Computed values

Calculations on ReAlSi (P4/nmm) with r2SCAN yield a heat of formation of -0.52 eV atom⁻¹.